Simulation summary

ordered Sn<sub>0.2</sub>Si<sub>0.8</sub>C (Imm2, no. 44) was studied in PET-OMat-S (machine-learned potential), where its lowest zone-center optical phonon frequency (negative if imaginary) equals 151.9 cm-1, its κ<sub>l</sub>,avg (300 K) equals 108.6 W/mK and its isotopically pure lattice thermal conductivity κ<sub>pure</sub> at 300 K, averaged over x, y and z equals 129.0 W/mK.

Al5 As1 N2 P1 Sb1 (Cm, no. 8) was studied in DFT-PBEsol (remark: doubtful: the cells may differ in a second way, such as a distortion that only some of them made, so their differences needn't come from the stated change), where its lowest zone-center optical phonon frequency (negative if imaginary) equals 70.67 cm-1.

Within DFT-r2SCAN, Cd2 Pb3 S2 Se3 (R3m, no. 160) (remark: doubtful) is found to have a lowest zone-center optical phonon frequency (negative if imaginary) of 33.31 cm-1.

Within DFT-PBEsol, NiAs-type SnCu (P6<sub>3</sub>/mmc, no. 194) (ε<sub>biax</sub> = -1.2% in the (10-10) plane) is found to have a lowest zone-center optical phonon frequency (negative if imaginary) of 117.4 cm-1.

Within DFT-r2SCAN, Ca1 I1 In1 O6 (P312, no. 149) is found to have a lowest zone-center optical phonon frequency (negative if imaginary) of 96.35 cm-1, an orientationally averaged electronic relative permittivity ε<sub>r</sub>,∞ of 3.317, a polarization-averaged long-wavelength refractive index of 1.821 and a birefringence Δn (n<sub>e</sub> − n<sub>o</sub>) of -0.154.

Within SevenNet-l3i5 (machine-learned potential), the Sr-Cu-Al compound SrCu<sub>2</sub>Al<sub>3</sub> (P6/mmm, no. 191) is found to have a lowest zone-center optical phonon frequency (negative if imaginary) of 95.68 cm-1.

Within r²SCAN+D3(BJ), BiSbTe5 (Cm) (-3% uniaxial strain along [010]) is found to have a lowest zone-center optical phonon frequency (negative if imaginary) of 31.71 cm-1.

Within DFT-r2SCAN, HgZn3SeTe3 (R3m) (on the lattice of HgZn3STe3) is found to have a lowest zone-center optical phonon frequency (negative if imaginary) of 19.11 cm-1.

Within rVV10, Sn2SSeTe2 (P3m1) is found to have a lowest zone-center optical phonon frequency (negative if imaginary) of 21.18 cm-1.

magnesiocoulsonite (MgV<sub>2</sub>O<sub>4</sub>) (ε<sub>biax</sub> = +1% in the (001) plane) was studied in MACE-MPA-0 (machine-learned potential) (remark: not the ground state), where its lowest zone-center optical phonon frequency (negative if imaginary) equals 24.26 cm-1.

Within DFT-PBEsol, the Zr-Zn compound ZrZn<sub>6</sub> (Fm-3m, no. 225) is found to have a lowest zone-center optical phonon frequency (negative if imaginary) of 70.75 cm-1, a λ<sub>ep</sub> of 1.464 and an electronic MFP λ<sub>e</sub> (T = 300 K) of 1.871 nm.

Within r²SCAN+rVV10, hafnium ditelluride (I4/mmm, no. 139) is found to have a lowest zone-center optical phonon frequency (negative if imaginary) of -176.8 cm-1.

the Rh-Co compound Rh<sub>7</sub>Co (Fm-3m, no. 225) was studied in MACE-MPA-0 (machine-learned potential) (remark: not the ground state), where its lowest zone-center optical phonon frequency (negative if imaginary) equals 101.6 cm-1.

Pb2HfZrO6 (P1) was studied in DFT-PBEsol, where its lowest zone-center optical phonon frequency (negative if imaginary) equals 24.50 cm-1.

ordered Hf<sub>0.5</sub>Ti<sub>0.5</sub>PdW (Imm2, no. 44) was studied in DFT-r2SCAN, where its lowest zone-center optical phonon frequency (negative if imaginary) equals -28.21 cm-1.

Within DFT-r2SCAN, Al2 B2 Ga1 Sb5 (R3m, no. 160) (-1.5% axial strain along [0001] at fixed cross-section) is found to have a lowest zone-center optical phonon frequency (negative if imaginary) of 38.78 cm-1.